When Ir₂NiGe₄ in C2/m is calculated with DFT-PBEsol, the B0 is 128 GPa.
We ran PET-OMat-S (machine-learned potential) on Ti₄AgZn in P4/mmm and found that its B0 is 104 GPa.
When Cs4SSe in R-3m is calculated with DFT-r2SCAN, the B0 is 14 GPa.
When RbLiSnCl₆ in P312 is calculated with DFT-PBEsol, the B0 is 14 GPa.
When FeCo₃Ge in Cmcm is calculated with SevenNet-l3i5 (machine-learned potential), the B0 is 217 GPa.
We ran EAM (force field) on Ta₃Mo₈ in C2/m and found that its B0 is 245 GPa.
We ran rVV10 on WHfTe₄ in Cm and found that its B0 is 40 GPa.
We ran MACE-MPA-0+D3(BJ) (machine-learned potential) on Al₃Ga₂NP₄ in P1 and found that its B0 is 106 GPa.
We ran DFT-r2SCAN on La₂IrRhAu in Pm and found that its B0 is 87 GPa.
When FrRbK₂BrCl₃ in Pm is calculated with PET-MAD-S 1.6 (machine-learned potential), the B0 is 15 GPa.
We ran PET-OMat-S (machine-learned potential) on EuHBr in P4/nmm and found that its B0 is 24 GPa.
We ran MACE-MPA-0+D3(BJ) (machine-learned potential) on HfSeHBr in R3m and found that its B0 is 52 GPa.
When Sc₃Hf₅P₈ in R-3m is calculated with DFT-HSE06, the B0 is 134 GPa.
When Sc₂ZrAlC in P4/mmm is calculated with DFT-PBEsol, the B0 is 120 GPa.
When Ti₄N in Pm-3m is calculated with DFT-HSE06, the B0 is 175 GPa.
We ran DFT-PBEsol on TaWMo₄ in Cmmm and found that its B0 is 278 GPa.
When LaScGa2 in P4/mmm is calculated with DFT-PBEsol, the B0 is 71 GPa.
We ran PET-OMat-S (machine-learned potential) on Cd3Hg2Te5 in Imm2 and found that its B0 is 33 GPa.
When NiAs-type NiTe is calculated with DFT-PBEsol, the B0 is 119 GPa. Experimentally, NiTe (P63/mmc) has a bulk modulus of 103 GPa.
We ran DFT-r2SCAN on K₄Si₂AsP₃ in Cm and found that its B0 is 26 GPa.
When Bi₃AsSe₃ in P2₁/m is calculated with DFT-PBEsol, the B0 is 38 GPa.
When SrAgCrSe₃ in P2₁/m is calculated with DFT-PBEsol, the B0 is 57 GPa.
When Pt₆Al₃In₅Si in R3 is calculated with DFT-r2SCAN, the B0 is 135 GPa.
When Ti₅In in P-62m is calculated with DFT-PBEsol, the B0 is 119 GPa.
When MnIrCoPb in Imm2 is calculated with DFT-r2SCAN, the B0 is 156 GPa.
When VCr₃Al₅ in Imm2 is calculated with DFT-r2SCAN (remark: doubtful), the B0 is 97 GPa.
When Zr₃Ti₃CoS₂ in P-62m is calculated with DFT-HSE06, the B0 is 154 GPa.
When LiSrZnF₆ in P312 is calculated with DFT-PBEsol, the B0 is 57 GPa.
When Co₃CuAl in P2/m is calculated with EAM (force field), the B0 is 121 GPa.
We ran GFN1-xTB (tight binding) on PbBi2TeSe3 in P2/m and found that its B0 is 59 GPa.
We ran EAM (force field) on MgNi₃ in P-4m2 and found that its B0 is 132 GPa.
We ran DFT-PBEsol on TiCoAl in Cmcm and found that its B0 is 156 GPa.